Task: estimate the r2SCAN+rVV10 result for a-La0.43Al0.22Hf0.18Zr0.17O0.735N0.626 (remark: a learned potential made the glass).
Answer: harmonic phonon specific heat at 500 K 0.397 kJ/(kg K) and harmonic phonon specific heat at 600 K 0.409 kJ/(kg K)

Task: estimate the r2SCAN+rVV10 result for amorphous silicon boron zirconium oxide (B/(Si+B+Zr) = 0.22, Zr/(Si+B+Zr) = 0.14) (remark: a learned potential made the glass).
Answer: material density 2.617 g/cc, modulus of elasticity 61.111 GPa, average coordination number of the cations 3.977, average nearest-neighbor bond length 1.651 Å and energy of formation from the elements -2.957 eV per atom

Q: What does r2SCAN+rVV10 give for a-(SnO2)0.591(Ga2O3)0.136(ZnO)0.273 (remark: a learned potential made the glass)?
A: The harmonic phonon specific heat at 500 K is 0.489 kJ/(kg K) and the harmonic phonon specific heat at 600 K is 0.505 kJ/(kg K).

Task: estimate the r2SCAN+rVV10 result for a-(SiO2)0.425(SrO)0.425(Al2O3)0.149 (remark: a learned potential made the glass; this method failed its lab check; its conductivities tend to be low).
Answer: Allen–Feldman thermal conductivity κ_AF at T = 100 K 0.373 W/mK, Allen–Feldman thermal conductivity κ_AF at T = 150 K 0.487 W/mK, Allen–Feldman thermal conductivity κ_AF at T = 200 K 0.564 W/mK, Allen–Feldman thermal conductivity κ_AF at T = 250 K 0.618 W/mK, Allen–Feldman thermal conductivity κ_AF at T = 400 K 0.711 W/mK and Allen–Feldman thermal conductivity κ_AF at T = 500 K 0.743 W/mK

Task: estimate the DFT-r2SCAN result for Ca68Zr20Mg5B7 amorphous alloy (remark: a learned potential made the glass; the alloy has partly unmixed).
Answer: harmonic phonon specific heat at 100 K 0.379 kJ/(kg K), harmonic phonon specific heat at 150 K 0.441 kJ/(kg K), harmonic phonon specific heat at 200 K 0.471 kJ/(kg K), harmonic phonon specific heat at 250 K 0.487 kJ/(kg K), harmonic phonon specific heat at 300 K 0.497 kJ/(kg K) and harmonic phonon specific heat at 400 K 0.508 kJ/(kg K)

Task: estimate the DFT-r2SCAN result for a-(Ga2O3)0.36(In2O3)0.24(ZnO)0.4 (remark: a learned potential made the glass).
Answer: ε(0) 13.330

Q: What does r2SCAN+rVV10 give for amorphous In37Mg27Sn19W17 oxide (remark: a learned potential made the glass; this method failed its lab check; its conductivities tend to be low)?
A: The Allen–Feldman thermal conductivity κ_AF at T = 600 K is 0.838 W/mK.

Q: What does r2SCAN+rVV10 give for a-Ge21S79 (remark: a learned potential made the glass)?
A: The harmonic phonon specific heat at 100 K is 0.307 kJ/(kg K), the harmonic phonon specific heat at 150 K is 0.405 kJ/(kg K), the harmonic phonon specific heat at 200 K is 0.469 kJ/(kg K), the harmonic phonon specific heat at 250 K is 0.511 kJ/(kg K), the harmonic phonon specific heat at 300 K is 0.538 kJ/(kg K) and the harmonic phonon specific heat at 400 K is 0.568 kJ/(kg K).

Q: What does r2SCAN+rVV10 give for a-Ge25Si25Te50 (at.%) (remark: a learned potential made the glass; this method failed its lab check; its conductivities tend to be low)?
A: The Allen–Feldman thermal conductivity κ_AF at T = 600 K is 0.150 W/mK.

Task: estimate the r2SCAN+rVV10 result for a-Ge15Se35S50 (remark: a learned potential made the glass).
Answer: high-frequency relative permittivity (ε_∞) 5.19 and static permittivity ε_s 6.30

Q: What does r2SCAN+rVV10 give for a-(ZrO2)0.705(Ta2O5)0.136(HfO2)0.159 (remark: a learned potential made the glass; this method failed its lab check; its conductivities tend to be low)?
A: The Allen–Feldman thermal conductivity κ_AF at T = 600 K is 1.09 W/mK.

Q: What does r2SCAN+rVV10 give for a-(Ta2O5)0.708(HfO2)0.23(Sc2O3)0.062 (remark: a learned potential made the glass)?
A: The material density is 7.53 g/cc.

Q: What does r2SCAN+rVV10 give for a-Ga25Ge20As24Se31 (remark: a learned potential made the glass)?
A: The material density is 4.967 g/cc, the modulus of elasticity is 49.136 GPa, the average coordination number Z is 3.377, the average nearest-neighbor bond length is 2.472 Å and the energy of formation from the elements is -0.236 eV per atom.

Task: estimate the DFT-HSE06 result for amorphous Si15As14Te71 (remark: a learned potential made the glass).
Answer: theoretical E_g (without band tails) 1.510 eV

Q: What does r2SCAN+rVV10 give for amorphous Al55Ca26P19 oxide (remark: a learned potential made the glass)?
A: The mean Born effective charge (BEC) on aluminum atoms is 2.65 e, the mean Born effective charge (BEC) on calcium atoms is 2.40 e, the mean Born effective charge (BEC) on oxygen atoms is -1.75 e and the mean Born effective charge (BEC) on phosphorus atoms is 3.43 e.

Task: estimate the DFT-HSE06 result for a-Si0.76Al0.24O1.102N0.519 (remark: a learned potential made the glass).
Answer: theoretical E_g (with band tails) 4.915 eV